Computed values

Calculations on those unreacted O-H bonds that were held in place (6 per cell) around the step O-SnMe3* + H2O → O-SnMe2(OH)* + CH4 (earlier: SnMe4 binds at O-H and loses Me as CH4) on InGaZnO4 (amorphous, surface OH: 6.9 nm⁻²) (simulation cell of 1.2 nm²) with finite-field PBEsol (remark: not checked against measurements; one small patch, and a learned potential made the glass; another conformer than in r2SCAN+rVV10; each bond is taken as a local mode) yield a summed infrared intensity of their stretches (before the step, field normal to the surface) of 42 km/mol.